Calculated properties

[PET-OMat-S (machine-learned potential)] Rh₃RuHf₄ (space group Amm2): Debye characteristic temperature from elastic data = 278.4 K